a C dangling bond (backed by three Si) with added H near the interface of nitrided SiO2 on the polar faces of 4H-SiC, 1.0 Å into the 4H-SiC from interface 2, the C face, (000-1), of 4H-SiC against nitrided SiO2 by DFT-r2SCAN (remark: one site in one model; a lower structure may be missing; the same calculation in HSE06 missed its lab check) => binding energy (positive if bound) relative to interstitial H 4.9 Å into the 4H-SiC (Fermi level at the VBM of 4H-SiC) 2.95 eV, binding energy (positive if bound) relative to interstitial H 4.9 Å into the 4H-SiC (Fermi level at mid-gap of 4H-SiC) 4.26 eV, binding energy (positive if bound) relative to interstitial H 4.9 Å into the 4H-SiC (Fermi level at the CBM of 4H-SiC) 1.85 eV